DFT (r2SCAN) gives Ba<sub>3</sub>In<sub>2</sub>O<sub>5</sub>Se (P4/mmm, #123) a ΔH<sub>f</sub> of -2.34 eV per atom.